Q: What does DD-r²SCAN + one-dimensional multiphonon theory with HSE06 coupling give for the Siᵢ–Ge_Si center in diamond cubic silicon (overall spin moment 1 μB when the defect charge is +1, 0 μB when it is 0, metastable arrangement when it is +1) (remark: it has rearranged away from the named sites; one charge is never the lowest (negative U); one vibration describes it poorly; from an extrapolated curve; such values missed their lab check badly, and real capture can be far faster)?
A: The direct nonradiative multiphonon hole capture cross section at T = 300 K, initial charge state 0 is 3.9e-14 cm².

Task: estimate the DD-r²SCAN + one-dimensional multiphonon theory with HSE06 coupling result for a Mn_Si center in zincblende silicon carbide (total spin moment of 2 μB in the +1 charge state and 3 μB in the 0 charge state) (remark: from an extrapolated curve; other routes probably dominate; such values missed their lab check badly, and real capture can be far faster).
Answer: electron trapping cross-section at 300 K, direct multiphonon mechanism, trap charge +1 before capture 3.1e-18 cm²